MgAl₁₀O₁₆ (magnesium aluminum oxide) in Cm, no. 8, (010) surface plane / r²SCAN / surface energy 1.85 J/m²